r²SCAN predicts that a Pd_In^0 center in trigonal Mg-Pd-In compound Mg3Pd4In2 [P-3m1] (36-atom supercell) has a density of states within about 0.4 eV of the Fermi level of 0.348 states/eV per atom.
r²SCAN gives a Li_Cu center in orthorhombic Sc-Fe-Cu compound Sc5Fe2Cu [Fmmm] (1 of 4 replaced) a density of states within about 0.4 eV of the Fermi level of 1.085 states/eV per atom.
GGA-PBEsol gives SrLaIr4Ge4 [P4/mmm] a density of states within about 0.4 eV of the Fermi level of 0.379 states/eV per atom.
HISS predicts that a V_Zr^0 center in hexagonal Sc-Zr-Al compound Sc2ZrAl6 [P6/mmm] (54-atom supercell) has a density of states within about 0.4 eV of the Fermi level of 0.286 states/eV per atom.